Computed values

pre-reaction complex of the gas-phase protolysis Ru(NH2)Cl3 + NH3 → Ru(NH2)2Cl2 + HCl, singlet | PW6B95-D3(BJ)//ωB97X-D3(BJ) (remark: not checked against measurements) | enthalpy relative to the separated reactants at 298 K: -126.2 kJ mol⁻¹
gaseous GaH3(PH3), name: trihydrido(phosphine)gallium | binary-encounter-Bethe (BEB) theory on G0W0 levels//ωB97X-D3(BJ) (remark: not checked against measurements) | incident electron energy at maximum ionization cross section: 65 eV
cubic diamond (C), sulfur-magnesium pair (SC–MgC), charge +1, spin 1/2, about C3v symmetry, nucleus: C with 3 C at 1.47 to 1.59 Å and 1 Mg at 1.82 Å, with the most spin, mean of 3 alike | HSE | A_iso(¹³C): 39.3 MHz | b(¹³C) (where A∥ = a + 2b): 22.9 MHz | ∫(ρ↑ − ρ↓) dV over the atom's Voronoi cell: 0.184 electrons | site-projected net spin of s character (PAW sphere): 0.010 electrons | spin-up minus spin-down p occupation in the atom's PAW sphere: 0.123 electrons
clean Ge(100)-p(2×2) with buckled dimers, C atom (bonded to O and 2 C, and to Ge of the surface) of intact adsorbed acetone, coverage 0.78 per nm² | r2SCAN+rVV10 | d(C–O): 1.42 Å | carbon–carbon bond length: 1.51 Å | length of the C-Ge bond to the substrate: 2.09 Å | z − z(top heavy atom of the adsorbate-free surface): 1.5 Å
hydroxylated anatase TiO2(001), with 4.7 terminal OH per nm², reaction OH* + HCOOH → O2CH* + H2O (surface group's replacement), 1.28 nm² cell | r2SCAN+rVV10 (remark: the saddle covers only a later part of the step) | d(H–O) at the TS (bond formed): 0.97 Å | d(Ti–O) at the TS (bond formed): 2.68 Å | R(O-H) in the transition-state geometry, bond broken: 1.85 Å | R(Ti-O) in the transition-state geometry, bond broken: 1.99 Å | lower bound on the magnitude of the imaginary frequency at the transition state: 64 cm^-1
orthorhombic rhodium silicide RhSi (space group Pnma), rhenium diffusing interstitially, axes b < a < c | r²SCAN (remark: not checked against measurements) | activation energy for migration in the [010] direction: 1.39 eV | migration energy in the (001) plane: 2.38 eV | activation energy for migration in three dimensions: 2.46 eV | transition-state solution energy of Re, highest saddle, vs. elemental bulk Re: 5.44 eV | energy cost of the true interstitial over the most stable form, where it replaces a host atom on its site: 0.40 eV | migration barrier for purely interstitial diffusion, without occupying a host lattice site: 0.99 eV
initially bare Mo(110), then modified (added F: 1.2 per nm²), recoil ejection of MoF from the surface, kick along the outward normal to the group MoF as a whole with ligands that it shared with its neighbours, which has 10 Mo-Mo and 2 F-Mo bonds to the surface and whose Mo lies 1.48 Å below the highest atom, 0.84 nm² cell at 0 K, one trajectory after a recoil of 9.008 eV | r2SCAN molecular dynamics | kinetic energy of the MoF centre-of-mass motion normal to the surface after 144.28 fs: 1.07 eV | kinetic energy of the MoF centre-of-mass motion normal to the surface after 185.59 fs: 0.63 eV | kinetic energy of the MoF centre-of-mass motion normal to the surface after 240.6 fs: 0.40 eV
(Zn, Hf) co-doped layered hexagonal AlN with 16.7% Zn and 16.7% Hf on the cation sites, layers held flat, clamped to the wurtzite phase's (0001) plane at +2% biaxial strain, one quasi-random Al32Zn8Hf8N48 cell | r2SCAN+rVV10 | N effective coordination number: 3.8 | average bond distance of N to its bonded neighbors: 1.924 Å
TiN(111), with a full layer of O in the places of the next N, and H on one O in three, reaction O-H* + InMe3 → O-InMe2* + CH4 (first ligand exchange), 0.93 nm² cell | r2SCAN+rVV10 | change in activation energy on including ZPE, with the adsorbed state as the initial state: -0.13 eV | zero-point energy correction to the transition-state energy relative to the separated reactants: -0.11 eV | ZPE shift of the initial-state adsorption energy (before reaction): 0.02 eV | ΔZPE of reaction (separated reactants → separated products): -0.04 eV
Si at the Σ17 (530)[001] symmetric tilt boundary in bcc W, one solute atom per 0.88 nm² | RPBE (remark: only its sign in r2SCAN was checked against measurements) | change in ideal work of separation per segregant atom, Rice-Wang thermodynamic model, segregant at its most favourable site on either fracture surface (negative if embrittling): -1.56 eV
beta-Si3N4 (space group P63/m), P on Si's site next to interstitial O, net spin 1 μB at charge -2 and 0 μB at charge -3, in a metastable form at charge -2 | HISS (remark: it has rearranged away from the named sites; one charge is never the lowest (negative U); such values missed their lab check) | vertical emission energy for radiative electron capture at charge state -2: 1.34 eV | E_opt (vertical), electron photoionization to the conduction band from charge -3: 4.12 eV | classical (Franck-Condon) emission energy for radiative hole capture at charge -3: 2.51 eV | vertical optical ionization energy, hole to the valence band, initial charge state -2: 5.29 eV
SnO2 (space group P42/mnm), (100) surface, rutile-type structure, 19.0 Å slab, relaxed in the 1×1 cell, cut between atomic planes 0.53 Å apart, with O outermost on both sides, for the outermost O atom | r²SCAN | outward relaxation relative to the bulk-terminated position: 0.13 Å | in-plane displacement from the bulk position: 0.26 Å | Bader charge: -1.16 e | closest O-Sn contact: 1.999 Å
amorphous SiO2 terminated with 2.1 OSiMe3 and 2.1 OH per nm², C atom (in C3H6O2; bonded to 2 O and C, and to C of the surface) of reacted EtCOOH (turned into C4H9O2 (with CH3 from the slab, on Si)), coverage 0.69 per nm² | PBEsol ΔSCF on r2SCAN+rVV10 geometries (remark: not checked against measurements; one small patch, and a learned potential made the glass; the surface is metastable, as it has a lower form; other products may be lower) | C 1s chemical shift relative to C bonded to 2 O and C in gas-phase EtCOOH: -2.28 eV
Ir(111) surface with a 1/4 ML (2×2) oxygen overlayer in fcc hollow sites, intact adsorbed SiH3(NEt2), coverage 0.98 per nm² | r2SCAN on r2SCAN+rVV10 geometries (remark: at best metastable, as a reacted form is lower) | Φ_(surface+adsorbate): 4.46 eV
reaction Cu(P(CH3)3)(Cp)* → Cu(P(CH3)3)* + (Cp)* on Cu(111) | optB88-vdW//rev-vdW-DF2 (remark: this method puts whole depositions too far uphill) | reaction energy E_rxn, non-interacting separate adsorbates: -0.21 eV
clean Pt(111), surface Pt atom (bonded to 9 Pt, and to W of the adsorbate; 0.1 Å above the adsorbate-free surface's top heavy atom; one of 3 alike) beside the adsorbed product of the step WCl5 → WCl4* + Cl*, coverage 0.94 per nm² | PBEsol ΔSCF on r2SCAN+rVV10 geometries (remark: its lab check passed, but had no case like this; the program warned about the relaxation's electronic state; the product may have lower forms) | Pt 4f7/2 core-level binding energy (CLBE, Fermi-level reference, aligned to one measured peak): 71.26 eV | EB(Pt 4f7/2) − EB(substrate Pt 4f7/2): 0.20 eV
protolytic elimination of HCl from WCl5 + HBr to form WBrCl4 in the gas phase | r2SCAN-D4//ωB97X-D3(BJ) (remark: the same calculation in ωB97M-V missed its lab check on activation energies; the saddle lies below the separated products; strong spin-orbit coupling is left out) | activation enthalpy at 298 K relative to the separated reactants on the doublet surface: -4.6 kJ mol⁻¹
substitutional Al on the Ti site in amorphous TiSi, mean over sites | PBEsol on r2SCAN geometries (remark: not checked against measurements; a learned potential made the glass; only 2 sites gave a value; sites were chosen for an easy hop of the host's atom) | ΔQ relative to Ti self-diffusion (ΔEm − Eb, vacancy mechanism, Eb > 0 for attraction): -0.51 eV
monoclinic HfO2, lithium-indium pair (Li(i)–In(Hf)), charge +1, spin 1/2, about C1 symmetry, nucleus: O with 2 Hf at 2.06 to 2.13 Å, 1 Li at 2.13 Å and 1 In at 2.15 Å, 4.95 Å from the atom with the most spin | PBEsol on HSE06 geometries (remark: the sign means little, as η is near 1) | e²qQ/h for ¹⁷O: -2.16 MHz
[Sn(NH3)(H2O)4]²⁺ = [Sn(NH3)(OH)(H2O)2]⁺ + H2O + H⁺ (aqueous) | r2SCAN-D4/SMD//B3LYP-D4 with no outer waters and a literature proton hydration energy (remark: the same calculation in ωB97M-V/SMD missed its lab check; the method's mean absolute error on like measurements is 4.0 log units) | acid dissociation constant (pKa) at 25 °C: -1.4
boron ingress at the Co/Si-terminated (110) face of CoSi2, 1.2 B atoms/nm², from its most stable site up to 2.15 Å deep to that 2.15 to 4.3 Å deep | r2SCAN+rVV10 + harmonic transition-state theory on rescaled rev-vdW-DF2 geometries and vibrations (remark: not checked against measurements; a host atom moved far off its site; a lower route may have been missed; the saddle leads to a state with a displaced host atom) | base-10 logarithm of the rate constant in s⁻¹ at 200 °C: -5.6 | base-10 logarithm of the rate constant in s⁻¹ at 300 °C: -2.4 | base-10 logarithm of the rate constant in s⁻¹ at 400 °C: -0.1
In_2 cluster on the clean GaAs(110) surface, lowest flat-lying form | r2SCAN+rVV10 (remark: the flat form isn't level) | minimum intra-cluster In-In bond length: 3.57 Å | d_min(Ga_surf): 2.77 Å | net atomic charge summed over the cluster, Bader method: 0.77 e | sum of the Hirshfeld spin moments of the cluster atoms: 0.0 μB | cluster–support adhesion energy, E_adh (gas-phase cluster fixed in the adsorbed geometry as reference, positive for binding): 3.21 eV
the gas-phase protolysis Ni(Me-amd)2 + HCOOH → Ni(Me-amd)(HCOO) + HMe-amd, HMe-amd: N,N'-dimethylacetamidine, Me-amd: N,N'-dimethylacetamidinate | PBE0-D3(BJ)//ωB97X-D3(BJ) (remark: the same calculation in ωB97M-V missed its lab check on transition metals' reaction enthalpies; spin-contaminated) | ΔH of reaction at 298 K: -12.3 kJ mol⁻¹
F interstitial in amorphous In-Ga-Zn-O (In:Ga:Zn = 3:2:1), at a site where it rests at charge -1 as a fluoride ion, with F bonded to Zn at 2.06 Å, Zn at 2.16 Å, In at 2.58 Å, Fermi level at the conduction band minimum, against ½F2 | r²SCAN (remark: a learned potential made the glass; not checked against measurements; one site in one model; includes a lasting rearrangement of the glass) | E_f (q = -1): -3.33 eV